Computed values

* SiGe [Pnma, no. 62]: GGA-PBE a-axis length 6.527 Å, lattice parameter b 3.948 Å, c-axis lattice parameter 6.843 Å, volumetric mass density 3.794 g cm⁻³, average nearest-neighbor distance 2.403 Å, shortest distance between non-H atoms 2.381 Å
* Sc$_2$Sb$_2$SeTe$_5$ [Cm, no. 8]: PBE+D3(BJ) a-axis length 13.91 Å, lattice parameter b 3.902 Å, c-axis lattice parameter 10.27 Å, volumetric mass density 6.260 g cm⁻³, average nearest-neighbor distance 2.872 Å, lattice angle β of the conventional cell 92.00 °
* Y$_2$CsCAs [P4mm, no. 99], point defect $\mathrm{N_{C}}$, 1-in-6 replacement: GGA-PBEsol a-axis length 4.729 Å, c-axis lattice parameter 7.420 Å, average nearest-neighbor distance at the 4-coordinate dopant site 2.386 Å, relative change in mean atomic volume -1.249 %
* Ga$_2$NP [P3m1, no. 156], point defect $\mathrm{Se_{P}}$, 1-in-9 replacement: r2SCAN meta-GGA a-axis length 3.533 Å, c-axis lattice parameter 5.862 Å, average nearest-neighbor distance at the 4-coordinate dopant site 2.425 Å, relative change in mean atomic volume 1.509 %
* AlIn$_2$P$_2$Sb [Imm2, no. 44]: GGA-PBEsol a-axis length 4.186 Å, lattice parameter b 4.228 Å, c-axis lattice parameter 17.92 Å
* C54 TiSi$_2$, point defect $\mathrm{Nb_{Ti}}$, 8.33% Nb doping: r2SCAN meta-GGA a-axis length 4.790 Å, lattice parameter b 8.241 Å, c-axis lattice parameter 8.532 Å, average nearest-neighbor distance at the 10-coordinate dopant site 2.695 Å, relative change in mean atomic volume 0.310 %
* rock-salt ZrN [Fm$\bar{3}$m, no. 225], point defect $\mathrm{C_{N}}$, 25% C doping: GGA-PBE a-axis length 4.613 Å, average nearest-neighbor distance at the 6-coordinate dopant site 2.307 Å, relative change in mean atomic volume 1.915 %
* Ga$_3$InTeS$_3$ [P3m1, no. 156]: PBE+D3(BJ) a-axis length 3.789 Å, c-axis lattice parameter 16.02 Å, volumetric mass density 4.568 g cm⁻³, average nearest-neighbor distance 2.480 Å, mean nearest-neighbour (NN) distance of tellurium for a coordination number of 3 2.604 Å